Calculated properties

Within r²SCAN, a S vacancy complexed with Ti replacing Mo (VS–TiMo) in 2H-molybdenum disulfide [P63/mmc, hexagonal] (2H, expt. lattice, -2 charge state) (remark: the vacancy's electrons may be shared out unevenly) is found to have a Bader charge of S (mean over 3 atoms 2.5 Å from the defect's centre) of -0.77 e, a Bader charge of Mo (mean over 2 atoms 2.5 Å from the defect's centre) of 1.00 e, a Bader charge of S (mean over 2 atoms 3.3 Å from the defect's centre) of -0.68 e, a Bader charge of S (mean over 2 atoms 3.4 Å from the defect's centre) of -0.73 e, a Bader charge of Mo (mean over 2 atoms 3.4 Å from the defect's centre) of 1.21 e and a Bader charge of S (mean over 2 atoms 4.0 Å from the defect's centre) of -0.67 e.
An S atom (in a molecule with no bond to the surface; bonded to H and C; accepting an H bond from O, donating an H bond to O) of intact adsorbed PhSH on hydroxylated α-Al2O3(0001) termination with 15.3 μ-OH/nm² (surface coverage 0.73 nm⁻²) was studied in r2SCAN on r2SCAN+rVV10 geometries, where its Bader charge of S (ground state) equals -0.01 e, its Bader charge of S (with the core hole, counting its charge) equals -0.04 e and its adsorbate's gain of Bader electrons with the core hole (which overstates the charge transfer) equals 0.12.
An S atom (bonded to 4 Mo of the surface) of adsorbed atomic S on adsorbate-free Mo(110) (surface coverage 0.89 nm⁻²) was studied in r2SCAN on r2SCAN+rVV10 geometries, where its Bader charge of S (ground state) equals -0.89 e, its Bader charge of S (with the core hole, counting its charge) equals -0.67 e and its adsorbate's gain of Bader electrons with the core hole (which overstates the charge transfer) equals 0.78.
Au replacing Zn (AuZn) in zinc-blende ZnS [F-43m, cubic] (charge state -1) was studied in r²SCAN, where its Bader charge of S (mean over 4 atoms 2.5 Å from the defect's centre) equals -0.85 e and its Bader charge of Zn (mean over 11 atoms 3.8 Å from the defect's centre) equals 0.94 e.